Relaxed structures from a DFT study of Sn on Ga's site at the threading edge (a-type) dislocation in GaN (P63mc)

They can include metastable forms and reference structures, such as a clean host or a free molecule. Learned potentials proposed many of the starting structures, and made any amorphous part.

The defect in the dipole's cell (Ga339N340Sn, charge -1), relaxed in r2SCAN:
680
Lattice="27.1075 0 -0.0001 1.6682 27.6389 -0.0003 0 0 10.3674" pbc="T T T"
Ga 19.438 0.166 0.004
Ga 16.06 0.319 0.006
Ga 26.201 0.353 0
Ga 2.507 0.541 0.001
Ga 12.657 0.537 0.005
Ga 5.906 0.7 0.002
Ga 9.268 0.702 0.004
Ga 17.814 2.944 0.002
Ga 21.123 2.889 0.001
Ga 0.711 3.09 0
Ga 14.462 3.097 0.002
Ga 4.131 3.289 0
Ga 11.053 3.312 0.001
Ga 7.596 3.47 0.002
Ga 19.517 5.639 -0.001
Ga 18.037 8.446 0
Ga 21.159 8.384 -0.001
Ga 27.402 8.521 -0.001
Ga 14.954 8.586 0.001
Ga 3.33 8.729 -0.001
Ga 16.612 11.34 0
Ga 12.219 14.519 -0.001
Ga 13.779 17.254 0.001
Ga 7.643 17.413 0
Ga 10.728 17.381 0.002
Ga 15.418 19.988 0.002
Ga 12.329 20.116 0.004
Ga 6.062 20.155 -0.001
Ga 9.202 20.175 0.002
Ga 17.317 22.642 0.005
Ga 14.073 22.806 0.004
Ga 7.606 22.912 0
Ga 10.841 22.899 0.002
Ga 22.769 24.997 0
Ga 19.336 25.138 0.004
Ga 15.911 25.413 0.005
Ga 5.924 25.59 -0.001
Ga 9.244 25.638 0.002
Ga 12.558 25.576 0.003
N 21.159 8.385 1.949
N 24.294 8.409 1.947
N 18.034 8.452 1.95
N 27.407 8.528 1.946
N 14.947 8.602 1.949
N 3.336 8.748 1.94
N 11.934 8.815 1.938
N 6.162 9.157 1.894
N 9.12 9.202 1.889
N 19.645 11.203 1.94
N 22.708 11.166 1.937
N 25.763 11.255 1.936
N 16.619 11.36 1.944
N 1.657 11.473 1.937
N 13.627 11.564 1.941
N 4.589 11.786 1.924
N 10.694 11.838 1.924
N 7.636 11.932 1.92
N 21.186 13.937 1.925
N 24.22 13.966 1.921
N 18.194 14.115 1.937
N 27.201 14.2 1.932
N 15.211 14.326 1.941
N 3.059 14.474 1.932
N 12.232 14.541 1.937
N 6.1 14.637 1.932
N 9.183 14.657 1.934
N 22.706 16.617 1.878
N 19.763 16.85 1.926
N 25.653 16.911 1.921
N 16.791 17.089 1.94
N 1.514 17.189 1.93
N 13.788 17.275 1.943
N 4.555 17.356 1.937
N 7.642 17.423 1.94
N 10.734 17.394 1.943
N 24.06 19.568 1.89
N 18.47 19.828 1.932
N 26.985 19.894 1.915
N 15.43 19.999 1.945
N 2.941 20.062 1.936
N 12.335 20.121 1.949
N 6.062 20.157 1.944
N 9.204 20.177 1.948
N 24.775 22.457 1.948
N 19.44 0.157 1.974
N 22.791 0.162 1.969
N 16.055 0.302 1.972
N 26.199 0.316 1.964
N 2.504 0.505 1.965
N 12.656 0.507 1.971
N 5.904 0.677 1.971
N 9.267 0.682 1.973
N 17.813 2.928 1.967
N 21.124 2.876 1.965
N 24.444 2.918 1.964
N 0.712 3.058 1.964
N 14.458 3.075 1.968
N 4.131 3.255 1.969
N 11.052 3.28 1.972
N 7.594 3.459 1.984
N 19.514 5.632 1.96
N 22.765 5.618 1.958
N 16.253 5.723 1.962
N 26.04 5.686 1.959
N 2.259 5.842 1.964
N 12.943 5.89 1.966
N 5.677 6.114 1.976
N 9.53 6.166 1.975
N 21.406 19.594 1.952
N 20.857 22.388 2.019
N 17.391 22.62 1.971
N 28.159 22.673 1.953
N 4.346 22.826 1.952
N 14.095 22.792 1.962
N 7.603 22.9 1.955
N 10.846 22.888 1.958
N 22.782 25.021 1.979
N 19.321 25.16 1.975
N 26.256 25.21 1.962
N 2.56 25.41 1.958
N 15.911 25.383 1.969
N 5.922 25.565 1.961
N 9.242 25.619 1.964
N 12.558 25.555 1.966
Ga 22.71 18.376 2.523
Sn 22.835 21.267 2.486
Ga 19.459 2.009 2.595
Ga 22.787 2.012 2.593
Ga 16.106 2.144 2.596
Ga 26.159 2.152 2.594
Ga 2.458 2.34 2.596
Ga 12.715 2.346 2.599
Ga 5.891 2.531 2.601
Ga 9.296 2.539 2.601
Ga 21.135 4.719 2.593
Ga 17.863 4.772 2.594
Ga 24.415 4.759 2.592
Ga 0.629 4.891 2.594
Ga 14.557 4.913 2.594
Ga 4.022 5.087 2.599
Ga 11.174 5.118 2.599
Ga 7.585 5.321 2.638
Ga 19.576 7.474 2.594
Ga 22.734 7.459 2.593
Ga 25.89 7.524 2.593
Ga 16.439 7.563 2.595
Ga 1.905 7.664 2.595
Ga 13.348 7.714 2.596
Ga 4.934 7.877 2.597
Ga 10.345 7.923 2.595
Ga 21.167 10.221 2.591
Ga 24.26 10.245 2.591
Ga 18.088 10.292 2.594
Ga 15.056 10.448 2.593
Ga 27.328 10.366 2.591
Ga 3.228 10.588 2.59
Ga 12.064 10.655 2.59
Ga 6.146 10.952 2.59
Ga 9.146 10.987 2.589
Ga 19.647 13.031 2.588
Ga 22.711 12.991 2.584
Ga 25.768 13.083 2.584
Ga 16.642 13.204 2.59
Ga 1.655 13.314 2.586
Ga 13.656 13.409 2.59
Ga 4.619 13.6 2.59
Ga 10.681 13.649 2.592
Ga 7.646 13.731 2.591
Ga 21.18 15.745 2.578
Ga 24.246 15.776 2.57
Ga 18.21 15.957 2.58
Ga 27.213 16.038 2.579
Ga 15.235 16.174 2.589
Ga 3.077 16.304 2.586
Ga 12.232 16.369 2.592
Ga 6.113 16.455 2.59
Ga 9.182 16.475 2.592
Ga 19.866 18.691 2.557
Ga 25.605 18.747 2.572
Ga 16.9 18.935 2.588
Ga 1.453 19.027 2.579
Ga 13.852 19.111 2.592
Ga 4.523 19.186 2.587
Ga 10.757 19.223 2.592
Ga 7.637 19.251 2.59
Ga 19.012 21.605 2.56
Ga 26.546 21.682 2.566
Ga 15.69 21.82 2.585
Ga 2.741 21.883 2.58
Ga 5.993 21.986 2.587
Ga 9.221 22.008 2.59
Ga 12.446 21.951 2.591
Ga 21.001 24.215 2.585
Ga 24.572 24.275 2.582
Ga 17.559 24.441 2.595
Ga 28.01 24.495 2.583
Ga 14.196 24.624 2.593
Ga 4.274 24.657 2.587
Ga 7.592 24.735 2.59
Ga 10.886 24.724 2.592
Ga 22.781 26.891 2.593
Ga 19.383 27.007 2.589
Ga 26.195 27.046 2.591
Ga 2.504 27.24 2.591
Ga 15.981 27.217 2.597
Ga 5.902 27.405 2.593
Ga 12.598 27.397 2.596
Ga 9.254 27.464 2.595
Ga 7.654 8.448 2.72
N 22.712 18.382 4.449
N 19.579 7.472 4.542
N 22.734 7.46 4.541
N 25.885 7.523 4.539
N 16.448 7.557 4.541
N 1.89 7.656 4.534
N 13.369 7.7 4.535
N 4.904 7.854 4.526
N 10.384 7.894 4.523
N 7.66 8.155 4.514
N 21.167 10.21 4.534
N 24.265 10.233 4.532
N 18.083 10.275 4.535
N 27.337 10.349 4.531
N 15.048 10.424 4.535
N 3.24 10.567 4.529
N 12.056 10.634 4.53
N 6.165 10.906 4.508
N 9.134 10.945 4.505
N 19.637 13.009 4.526
N 22.715 12.974 4.522
N 25.785 13.064 4.522
N 16.621 13.171 4.53
N 1.676 13.29 4.526
N 13.638 13.383 4.533
N 4.639 13.573 4.522
N 10.666 13.623 4.524
N 7.649 13.708 4.519
N 21.178 15.723 4.511
N 24.257 15.756 4.502
N 18.172 15.905 4.518
N 27.231 16.013 4.517
N 15.213 16.144 4.533
N 3.094 16.281 4.525
N 12.216 16.347 4.533
N 6.12 16.439 4.528
N 9.177 16.459 4.53
N 19.768 18.6 4.485
N 25.607 18.716 4.5
N 16.872 18.906 4.532
N 1.458 19.006 4.523
N 13.837 19.093 4.539
N 4.526 19.175 4.533
N 7.636 19.243 4.537
N 10.75 19.213 4.539
N 23.299 21.314 4.541
N 18.935 21.608 4.531
N 26.583 21.698 4.527
N 15.668 21.821 4.546
N 2.75 21.89 4.539
N 5.994 21.993 4.544
N 9.22 22.013 4.547
N 12.439 21.954 4.549
N 28.012 24.529 4.548
N 4.276 24.681 4.55
N 19.458 2.037 4.561
N 22.79 2.038 4.558
N 16.102 2.181 4.559
N 26.162 2.186 4.555
N 2.46 2.376 4.559
N 12.712 2.379 4.563
N 5.894 2.557 4.57
N 9.293 2.563 4.571
N 21.137 4.735 4.552
N 17.865 4.789 4.553
N 24.415 4.778 4.551
N 0.626 4.915 4.552
N 14.562 4.934 4.554
N 4.019 5.115 4.562
N 11.178 5.143 4.563
N 7.59 5.332 4.595
N 20.987 24.258 4.57
N 24.571 24.316 4.554
N 17.552 24.477 4.564
N 14.191 24.646 4.557
N 10.884 24.741 4.555
N 7.593 24.754 4.552
N 22.778 26.917 4.57
N 19.376 27.061 4.56
N 26.198 27.084 4.557
N 2.508 27.278 4.554
N 15.975 27.255 4.562
N 5.906 27.434 4.558
N 12.593 27.424 4.562
N 9.254 27.487 4.561
Ga 24.015 19.6 5.108
Ga 24.786 22.448 5.106
Ga 19.438 0.183 5.19
Ga 22.79 0.184 5.186
Ga 16.049 0.341 5.192
Ga 26.197 0.348 5.184
Ga 2.504 0.538 5.185
Ga 12.655 0.537 5.189
Ga 5.905 0.698 5.186
Ga 9.268 0.701 5.187
Ga 17.813 2.949 5.186
Ga 21.125 2.894 5.185
Ga 24.444 2.94 5.183
Ga 0.711 3.088 5.183
Ga 14.458 3.104 5.186
Ga 4.131 3.288 5.184
Ga 11.053 3.312 5.185
Ga 7.595 3.469 5.186
Ga 19.517 5.64 5.183
Ga 22.765 5.628 5.182
Ga 16.258 5.731 5.181
Ga 26.035 5.699 5.18
Ga 2.252 5.855 5.176
Ga 12.95 5.9 5.176
Ga 5.679 6.138 5.173
Ga 9.527 6.197 5.171
Ga 18.036 8.445 5.184
Ga 21.159 8.382 5.183
Ga 24.293 8.406 5.182
Ga 27.404 8.519 5.183
Ga 14.953 8.586 5.184
Ga 3.33 8.73 5.183
Ga 11.946 8.793 5.182
Ga 6.198 9.101 5.164
Ga 9.095 9.147 5.16
Ga 19.641 11.192 5.184
Ga 22.71 11.158 5.181
Ga 25.77 11.245 5.181
Ga 16.61 11.338 5.183
Ga 1.667 11.454 5.179
Ga 13.62 11.541 5.181
Ga 4.611 11.759 5.177
Ga 10.678 11.811 5.178
Ga 7.639 11.909 5.176
Ga 21.184 13.926 5.18
Ga 24.228 13.959 5.178
Ga 18.176 14.084 5.181
Ga 27.215 14.184 5.174
Ga 15.198 14.302 5.182
Ga 3.077 14.453 5.178
Ga 12.218 14.52 5.183
Ga 6.109 14.621 5.18
Ga 9.179 14.642 5.182
Ga 22.715 16.631 5.182
Ga 19.724 16.784 5.181
Ga 25.657 16.898 5.161
Ga 16.779 17.062 5.182
Ga 1.521 17.17 5.174
Ga 4.56 17.344 5.18
Ga 13.778 17.255 5.186
Ga 7.642 17.414 5.183
Ga 10.728 17.382 5.185
Ga 18.462 19.793 5.197
Ga 26.962 19.879 5.169
Ga 15.429 19.984 5.189
Ga 2.93 20.055 5.177
Ga 12.335 20.115 5.187
Ga 6.058 20.155 5.182
Ga 9.203 20.175 5.185
Ga 17.346 22.636 5.19
Ga 28.158 22.689 5.157
Ga 4.343 22.84 5.176
Ga 14.092 22.802 5.186
Ga 7.603 22.911 5.182
Ga 10.847 22.897 5.185
Ga 22.775 25.037 5.205
Ga 19.298 25.232 5.216
Ga 26.247 25.237 5.182
Ga 2.556 25.439 5.18
Ga 15.909 25.412 5.193
Ga 5.921 25.587 5.183
Ga 9.243 25.636 5.185
Ga 12.559 25.574 5.187
Ga 21.308 19.26 5.305
Ga 20.475 22.538 5.317
N 24.089 19.552 7.033
N 26.201 0.319 7.147
N 2.506 0.508 7.148
N 21.124 2.876 7.149
N 24.443 2.916 7.148
N 0.712 3.059 7.148
N 19.515 5.632 7.144
N 22.765 5.619 7.142
N 16.253 5.723 7.146
N 26.039 5.686 7.143
N 2.259 5.842 7.147
N 12.941 5.892 7.149
N 21.159 8.387 7.133
N 24.294 8.41 7.131
N 18.035 8.453 7.134
N 27.406 8.529 7.13
N 14.946 8.601 7.133
N 3.336 8.748 7.123
N 11.933 8.815 7.122
N 6.162 9.156 7.077
N 9.119 9.202 7.072
N 19.646 11.206 7.124
N 22.708 11.17 7.121
N 25.761 11.259 7.121
N 16.617 11.355 7.127
N 1.657 11.471 7.12
N 13.626 11.562 7.124
N 4.589 11.785 7.108
N 10.693 11.838 7.108
N 7.636 11.932 7.103
N 21.188 13.948 7.11
N 24.216 13.98 7.109
N 18.186 14.104 7.12
N 27.203 14.195 7.113
N 15.207 14.321 7.124
N 3.06 14.472 7.116
N 12.23 14.539 7.121
N 6.099 14.636 7.116
N 9.182 14.656 7.118
N 22.706 16.679 7.096
N 19.73 16.826 7.107
N 25.662 16.895 7.093
N 16.777 17.079 7.122
N 1.516 17.185 7.115
N 13.78 17.272 7.126
N 4.556 17.355 7.12
N 7.641 17.422 7.124
N 10.73 17.393 7.126
N 21.296 19.539 7.092
N 18.416 19.821 7.118
N 27 19.892 7.107
N 15.403 19.999 7.128
N 2.949 20.063 7.119
N 12.323 20.122 7.131
N 6.064 20.157 7.127
N 9.2 20.177 7.131
N 20.506 22.459 7.143
N 24.933 22.48 7.074
N 17.306 22.629 7.134
N 28.215 22.69 7.114
N 4.362 22.831 7.131
N 14.068 22.798 7.139
N 7.605 22.902 7.137
N 10.838 22.891 7.139
N 26.267 25.216 7.145
N 2.568 25.417 7.141
N 5.924 25.568 7.144
N 9.241 25.621 7.148
N 12.552 25.559 7.149
N 19.438 0.157 7.158
N 22.788 0.155 7.155
N 16.046 0.319 7.157
N 12.652 0.512 7.154
N 5.905 0.679 7.154
N 9.265 0.684 7.157
N 17.814 2.93 7.151
N 14.455 3.081 7.152
N 4.131 3.256 7.153
N 11.05 3.282 7.155
N 7.594 3.461 7.167
N 5.677 6.114 7.159
N 9.529 6.167 7.159
N 22.778 24.991 7.175
N 19.288 25.207 7.173
N 15.896 25.393 7.152
Ga 25.629 18.71 7.746
Ga 19.461 2.008 7.78
Ga 22.785 2.008 7.778
Ga 16.102 2.153 7.783
Ga 26.159 2.153 7.777
Ga 2.459 2.342 7.78
Ga 12.713 2.35 7.783
Ga 5.891 2.533 7.784
Ga 9.295 2.541 7.785
Ga 21.136 4.719 7.778
Ga 17.864 4.773 7.778
Ga 24.414 4.758 7.776
Ga 0.629 4.892 7.777
Ga 14.556 4.916 7.779
Ga 4.022 5.088 7.783
Ga 11.173 5.12 7.783
Ga 7.585 5.321 7.821
Ga 19.577 7.474 7.778
Ga 22.734 7.46 7.777
Ga 25.889 7.525 7.777
Ga 16.439 7.563 7.779
Ga 1.904 7.665 7.779
Ga 13.347 7.714 7.78
Ga 4.933 7.877 7.78
Ga 10.345 7.923 7.778
Ga 21.168 10.223 7.776
Ga 24.259 10.247 7.775
Ga 18.089 10.293 7.778
Ga 15.054 10.445 7.778
Ga 27.326 10.368 7.775
Ga 3.227 10.587 7.773
Ga 12.063 10.655 7.774
Ga 6.146 10.951 7.774
Ga 9.145 10.986 7.773
Ga 19.649 13.037 7.773
Ga 22.709 12.997 7.77
Ga 25.764 13.09 7.77
Ga 16.637 13.197 7.776
Ga 1.655 13.31 7.769
Ga 13.653 13.406 7.774
Ga 4.62 13.599 7.773
Ga 10.679 13.647 7.776
Ga 7.646 13.73 7.775
Ga 21.179 15.767 7.763
Ga 24.235 15.796 7.764
Ga 18.192 15.94 7.777
Ga 27.217 16.028 7.763
Ga 15.225 16.167 7.774
Ga 3.079 16.3 7.77
Ga 12.226 16.366 7.777
Ga 6.113 16.454 7.774
Ga 9.18 16.474 7.776
Ga 22.672 18.487 7.764
Ga 19.801 18.671 7.787
Ga 16.863 18.925 7.776
Ga 1.468 19.02 7.766
Ga 13.835 19.107 7.778
Ga 4.528 19.184 7.771
Ga 7.637 19.25 7.774
Ga 10.75 19.222 7.776
Ga 18.896 21.615 7.786
Ga 26.674 21.703 7.754
Ga 15.648 21.824 7.774
Ga 2.773 21.886 7.762
Ga 6.001 21.987 7.769
Ga 9.219 22.009 7.773
Ga 12.431 21.952 7.774
Ga 20.96 24.162 7.815
Ga 24.593 24.273 7.769
Ga 17.542 24.443 7.777
Ga 28.025 24.504 7.766
Ga 14.188 24.627 7.777
Ga 4.28 24.66 7.77
Ga 7.593 24.737 7.774
Ga 10.883 24.726 7.776
Ga 22.773 26.873 7.781
Ga 19.373 27.025 7.793
Ga 26.198 27.049 7.774
Ga 2.507 27.245 7.775
Ga 15.976 27.223 7.782
Ga 5.903 27.408 7.776
Ga 12.595 27.4 7.779
Ga 9.253 27.466 7.778
Ga 7.653 8.447 7.903
Ga 23.747 21.21 7.855
N 19.458 2.027 9.746
N 22.788 2.033 9.742
N 16.106 2.168 9.746
N 26.163 2.189 9.739
N 2.461 2.379 9.743
N 12.713 2.38 9.747
N 21.136 4.732 9.736
N 17.866 4.785 9.737
N 24.414 4.777 9.735
N 0.626 4.917 9.736
N 14.565 4.93 9.739
N 4.019 5.117 9.745
N 11.179 5.143 9.747
N 19.579 7.472 9.726
N 22.733 7.46 9.725
N 25.884 7.524 9.722
N 16.449 7.556 9.724
N 1.889 7.658 9.718
N 13.37 7.698 9.719
N 4.904 7.854 9.709
N 10.384 7.894 9.707
N 7.66 8.154 9.697
N 21.167 10.211 9.718
N 24.263 10.235 9.716
N 18.084 10.276 9.719
N 15.05 10.424 9.72
N 27.334 10.352 9.715
N 3.241 10.566 9.713
N 12.056 10.633 9.714
N 6.165 10.906 9.692
N 9.134 10.945 9.689
N 19.64 13.014 9.71
N 22.712 12.98 9.706
N 25.776 13.073 9.707
N 16.625 13.173 9.717
N 1.677 13.286 9.71
N 13.638 13.381 9.717
N 4.64 13.572 9.706
N 10.666 13.623 9.708
N 7.649 13.708 9.703
N 21.173 15.737 9.689
N 24.237 15.786 9.691
N 18.184 15.915 9.713
N 27.237 16.002 9.702
N 15.211 16.14 9.718
N 3.097 16.278 9.709
N 12.215 16.346 9.717
N 6.122 16.437 9.712
N 9.177 16.458 9.714
N 22.651 18.487 9.673
N 19.785 18.627 9.708
N 25.642 18.685 9.674
N 16.846 18.894 9.718
N 1.476 19.001 9.707
N 13.826 19.09 9.724
N 4.534 19.173 9.716
N 7.638 19.242 9.721
N 10.747 19.212 9.723
N 23.672 21.288 9.684
N 18.783 21.62 9.736
N 26.688 21.711 9.717
N 15.622 21.826 9.738
N 2.783 21.892 9.723
N 6.004 21.993 9.727
N 9.218 22.013 9.731
N 12.424 21.955 9.733
N 24.606 24.32 9.735
N 17.538 24.48 9.746
N 28.03 24.536 9.732
N 4.283 24.684 9.734
N 10.882 24.743 9.739
N 14.185 24.65 9.742
N 7.595 24.755 9.736
N 26.205 27.093 9.739
N 2.512 27.284 9.738
N 15.974 27.257 9.747
N 5.907 27.437 9.742
N 12.592 27.427 9.746
N 9.254 27.489 9.744
N 5.894 2.558 9.753
N 9.293 2.564 9.755
N 7.591 5.333 9.779
N 21.003 24.133 9.779
N 22.777 26.896 9.753
N 19.387 27.02 9.76
Ga 6.198 9.101 10.348
Ga 9.095 9.147 10.344
Ga 22.681 16.71 10.327
Ga 24.068 19.554 10.341
Ga 21.288 19.744 10.316
Ga 26.98 19.878 10.345
Ga 20.72 22.136 10.319
Ga 22.787 0.176 10.366
Ga 24.443 2.938 10.366
Ga 22.764 5.628 10.366
Ga 16.259 5.73 10.365
Ga 26.034 5.699 10.363
Ga 2.252 5.856 10.36
Ga 12.952 5.898 10.36
Ga 5.68 6.139 10.357
Ga 9.528 6.197 10.355
Ga 24.292 8.408 10.366
Ga 11.946 8.792 10.366
Ga 19.642 11.196 10.366
Ga 22.709 11.164 10.364
Ga 25.766 11.251 10.363
Ga 1.667 11.453 10.363
Ga 13.621 11.54 10.366
Ga 4.611 11.758 10.36
Ga 10.678 11.81 10.362
Ga 7.639 11.909 10.36
Ga 21.184 13.944 10.359
Ga 24.218 13.981 10.356
Ga 18.182 14.094 10.364
Ga 27.216 14.178 10.36
Ga 15.199 14.301 10.365
Ga 3.077 14.451 10.361
Ga 6.109 14.621 10.364
Ga 9.179 14.641 10.366
Ga 19.747 16.84 10.357
Ga 25.665 16.886 10.354
Ga 16.78 17.06 10.364
Ga 1.523 17.167 10.357
Ga 4.562 17.343 10.364
Ga 18.44 19.804 10.353
Ga 2.941 20.056 10.362
Ga 24.93 22.483 10.365
Ga 28.212 22.7 10.365
Ga 4.36 22.843 10.364
Ga 26.262 25.25 10.363
Ga 2.564 25.446 10.365
